First-principles data

r2SCAN with semicore states gives a Zn atom (bonded to 4 O at 1.94 to 2.03 Å) in amorphous InGaZnO4 (cooled at 270 K/ps) (defect-free, quenched sample 7) (remark: such values missed their lab check; a learned potential made the glass) a nuclear quadrupole coupling constant C_Q of ⁶⁷Zn of 28.5 MHz.
HSE06 on r2SCAN geometries gives a Zn atom (bonded to 4 O at 1.91 to 2.10 Å) (the lower in coupling of 2 such) in amorphous multicomponent oxide with In, Ga and Zn cations in a mole ratio of 5:1:6 (pristine structure from quench run 3) (remark: such values missed their lab check; a learned potential made the glass) a nuclear quadrupole coupling constant C_Q of ⁶⁷Zn of -22.6 MHz.
r2SCAN meta-GGA gives a Zn atom (bonded to 4 O; 3.19 Å from the defect) at an O vacancy holding one H (charge +1; as H on metal; the missing O was bonded to 1 In and 2 Ga; nearest metals Ga at 2.1 Å, Ga at 2.4 Å, In at 2.7 Å, Zn at 3.2 Å and Zn at 3.2 Å) in amorphous multicomponent oxide with In, Ga and Zn cations in a mole ratio of 2:1:2 (remark: such values missed their lab check; a learned potential made the glass) a nuclear quadrupole coupling constant C_Q of ⁶⁷Zn of -14.9 MHz and a quadrupolar asymmetry parameter ηQ of 0.76.
r2SCAN meta-GGA predicts that a Zn atom (bonded to 4 O at 1.88 to 2.02 Å) in amorphous In-Ga-Zn oxide (In:Ga:Zn = 1:3:6) (defect-free, quenched sample 4) (remark: such values missed their lab check; a learned potential made the glass) has a nuclear quadrupole coupling constant C_Q of ⁶⁷Zn of 13.9 MHz and a quadrupolar asymmetry parameter ηQ of 0.41.